Q: What does HSE06 give for a fluorine–zinc defect pair (F_{O}–Zn_{In}) in bixbyite In2O3 (charge +1, spin 1/2, on the In site with 6 O at a mean 2.19 Å, about C1 symmetry, nucleus: In with 6 O at 2.12 to 2.38 Å, 2.38 Å from the atom with the most spin)?
A: The C_Q(¹¹⁵In) is -118 MHz, the η is 0.17, the atomic spin population (Voronoi partitioning) is -0.003 electrons, the PAW-sphere s spin population of the atom is -0.006 electrons, the PAW-sphere p spin population of the atom is -0.004 electrons and the atomic d spin population ρ_d (PAW sphere) is 0.005 electrons.